[r2SCAN] Cl solute atom at the [1-10]-axis Σ11 symmetric tilt CSL boundary on the (113) plane of fcc Ir, one Ir atom replaced by solute per 0.86 nm² of GB, 0.9 Å from the boundary plane (remark: this method missed its lab check): ΔE_seg (bulk Ir substitutional reference, negative = exothermic segregation) = -1.23 eV